DFT results

(100) germanium substrate, originally bare with buckled dimers in a p(2×2) pattern, that has taken up 12.5 × 10¹⁴ Cl atoms cm⁻², recoil ejection of GeCl2 from the surface, GeCl2 group with 2 Ge–Ge bonds to the solid and its Ge at 1.46 Å below the outermost atom, launched as a whole with 3.313 eV along the outward normal, 1.28 nm² surface cell, T = 0 K, single trajectory | r2SCAN molecular dynamics | magnetic moment summed over the atomic spheres of the GeCl2 at 24.79 fs: 0.00 Bohr magnetons | magnetic moment summed over the atomic spheres of the GeCl2 at 56.02 fs: 0.00 Bohr magnetons | magnetic moment summed over the atomic spheres of the GeCl2 at 96.21 fs: 0.00 Bohr magnetons | magnetic moment summed over the atomic spheres of the GeCl2 at 149.79 fs: 0.16 Bohr magnetons | magnetic moment summed over the atomic spheres of the GeCl2 at 216.77 fs: 0.10 Bohr magnetons | magnetic moment summed over the atomic spheres of the GeCl2 at 297.15 fs: 0.08 Bohr magnetons